DFT results

| crystal | symmetry | case | method | remark | result |
|---|---|---|---|---|---|
| wurtzite GaN | P63mc | interstitial Ir, net spin 1 μB at charge 0 and 0 μB at charge -1 | r2SCAN | such values missed their lab check | relaxation energy in charge state 0, from the equilibrium geometry of charge state -1 0.55 eV; electron–phonon coupling strength (Huang–Rhys factor) in charge state 0, from the geometry of charge state -1 11; effective phonon frequency ħΩ for charge state 0 in the 0/-1 configuration coordinate diagram 45 meV; relaxation energy in charge state -1, from the equilibrium geometry of charge state 0 0.55 eV; electron–phonon coupling strength (Huang–Rhys factor) in charge state -1, from the geometry of charge state 0 11; effective phonon frequency ħΩ for charge state -1 in the 0/-1 configuration coordinate diagram 44 meV |
| 4H-silicon carbide | - | Pt-on-Si substitution, at the h site of Si, total magnetic moment 1 μ_B for q = +1 and 2 μ_B for q = 0 | HSE06 | the spin is unsure; such values missed their lab check | relaxation energy in charge state +1, from the equilibrium geometry of charge state 0 0.28 eV; electron–phonon coupling strength (Huang–Rhys factor) in charge state +1, from the geometry of charge state 0 4.7; effective phonon frequency ħΩ for charge state +1 in the +1/0 configuration coordinate diagram 49 meV; relaxation energy in charge state 0, from the equilibrium geometry of charge state +1 0.30 eV; electron–phonon coupling strength (Huang–Rhys factor) in charge state 0, from the geometry of charge state +1 4.8; effective phonon frequency ħΩ for charge state 0 in the +1/0 configuration coordinate diagram 53 meV |